Calculated properties

Ti2AlN in P63/mmc, Cr migration by the vacancy mechanism, on Al's site, paired with a vacancy of Al / PBEsol on r2SCAN geometries (remark: not checked against measurements; activation energies built on it missed their lab check) / migration barrier within the (001) plane: 0.86 eV / highest transition-state energy among the impurity hops, referenced to the ground-state impurity–vacancy complex: 0.75 eV
V2N in P-31m, Ga migration by the vacancy mechanism, on V's site, paired with a vacancy of V / optB86b-vdW on r2SCAN geometries (remark: not checked against measurements; activation energies built on it missed their lab check) / migration barrier within the (001) plane: 2.83 eV / Em (3D), upper bound: 2.92 eV / highest transition-state energy among the impurity hops, referenced to the ground-state impurity–vacancy complex: 0.61 eV
molybdenum monocarbide in P-6m2, Ir diffusing interstitially / optB86b-vdW on r2SCAN geometries (remark: not checked against measurements) / migration barrier within the (001) plane: 1.10 eV / Em (3D), upper bound: 3.13 eV / highest saddle-point energy along the Ir diffusion path relative to bulk Ir: 10.60 eV / energy cost of the true interstitial over the most stable form, where it replaces a host atom on its site: 0.46 eV / activation energy for migration as a true interstitial, with no stop on a host atom's site: 4.50 eV
vanadium aluminum carbide in P63/mmc, Mn diffusion via vacancies, substituting for Al, as a complex with a vacant Al site / optB86b-vdW on r2SCAN geometries (remark: not checked against measurements; activation energies built on it missed their lab check) / migration barrier within the (001) plane: 0.91 eV / highest transition-state energy among the impurity hops, referenced to the ground-state impurity–vacancy complex: 0.91 eV
hafnium in P63/mmc, Ga diffusion via vacancies, substituting for Hf, as a complex with a vacant Hf site / PBEsol on r2SCAN geometries (remark: not checked against measurements) / migration barrier within the (001) plane: 0.81 eV / Em (3D), upper bound: 0.97 eV / highest transition-state energy among the impurity hops, referenced to the ground-state impurity–vacancy complex: 0.81 eV / vacancy–solute binding energy, positive for attraction: 0.03 eV
diffusion of the pair of substitutional Cl and a vacancy on Al sites along the Σ5 (310)[001] symmetric tilt grain boundary in θ-CuAl2 / RPBE (remark: not checked against measurements; a path might leave an antisite behind) / migration energy along [1-30]: 2.23 eV / lowest-direction migration energy relative to bulk: 0.16 eV / migration barrier in the easiest direction minus the bulk's, plus the segregation energy: -1.20 eV
Ta2AlC in P63/mmc, Cd migration by the vacancy mechanism, on Al's site, paired with a vacancy of Al / optB86b-vdW on r2SCAN geometries (remark: not checked against measurements; activation energies built on it missed their lab check) / migration barrier within the (001) plane: 0.67 eV / highest transition-state energy among the impurity hops, referenced to the ground-state impurity–vacancy complex: 0.57 eV
diffusion of the pair of substitutional S and a vacancy on Ru sites in bulk RuAl / RPBE (remark: the same calculation in r2SCAN missed its lab check; the defect's lowest form includes an antisite, and might come apart; a path might leave an antisite behind) / activation barrier for migration: 1.96 eV
palladium silicide in P-62m, Ni diffusion via vacancies, substituting for Pd, as a complex with a vacant Pd site / RPBE on r2SCAN geometries (remark: not checked against measurements; activation energies built on it missed their lab check) / migration energy along [001]: 1.02 eV / Em (3D), upper bound: 1.25 eV / highest transition-state energy among the impurity hops, referenced to the ground-state impurity–vacancy complex: 1.01 eV
zincblende zinc sulphide, Mg diffusing interstitially, path: the lowest for long-range travel, charge +2 / HSE06 hybrid DFT (remark: not checked against measurements) / migration energy ΔEm: 0.92 eV
molybdenum phosphide in P-6m2, Pd diffusion via vacancies, substituting for P, as a complex with a vacant P site / optB86b-vdW on r2SCAN geometries (remark: not checked against measurements; activation energies built on it missed their lab check) / migration barrier within the (001) plane: 1.71 eV / Em (3D), upper bound: 3.90 eV / highest transition-state energy among the impurity hops, referenced to the ground-state impurity–vacancy complex: 1.28 eV
diffusion of the pair of substitutional S and a vacancy on Al sites along the coincidence interface of Al3Sc(111) with N-terminated TiN(111), 1:4 coincidence cell, rotation angle 0°, TiN strained by -3.4% and -3.4% / r2SCAN meta-GGA (remark: this method missed its lab check; an idealized interface) / migration energy along [10-1]: 1.59 eV / migration energy along [-12-1]: 1.59 eV / lowest-direction migration energy relative to bulk: 0.18 eV / migration barrier in the easiest direction minus the bulk's, plus the segregation energy: -0.62 eV